formula & case & theory & remark & result \\
\hline
Si$_{3}$H$_{8}$* → SiH$_{3}$SiHSiH$_{3}$* + H* on Ni/Si-terminated NiSi(111) with 1.9 acac per nm² & 1.54 nm² cell, acac: acetylacetonate & harmonic transition-state theory on rev-vdW-DF2 & this method missed its lab check on clean surfaces' barriers & base-10 logarithm of the per-site reverse rate constant in s⁻¹ at 300 °C and unit coverages 3.6 \\
reaction Ru(C2H5)Cp(CO)2* + O* → Ru(C2H4)Cp(CO)2* + OH* on Ru(0001) & - & harmonic transition-state theory on r2SCAN+rVV10//rev-vdW-DF2 & the same calculation in rev-vdW-DF2 missed its lab check on barriers; a ligand is bound by another atom than usual; an adsorbate's ring lies on the surface, and has nearly left its metal & base-10 logarithm of the per-site reverse rate constant in s⁻¹ at 300 °C and unit coverages -9.7 \\
HF* → F* + H* on F-precovered Rh(111) (11.9 F atoms/nm²) & in-plane cell area 1.01 nm² & harmonic transition-state theory on rev-vdW-DF2 & this method missed its lab check on clean surfaces' barriers; the barrier may be too high, as the path starts above the reactants' lowest state; a lower path, on which other bonds change too, may exist; only an estimate, as no saddle converged & base-10 logarithm of the per-site reverse rate constant in s⁻¹ at 300 °C and unit coverages 11.2; log10 γ (reaction probability per gas-phase collision with the surface, no blocking by the layer, 300 °C) -18.8 \\
the reaction CH3CH2OH* → CH3CH2O* + H* on Mo(110) precovered with 2.3 (EtCp) per nm² & 1.75 nm² cell & harmonic transition-state theory on RPBE//rev-vdW-DF2 & - & base-10 logarithm of the per-site reverse rate constant in s⁻¹ at 300 °C and unit coverages -0.8 \\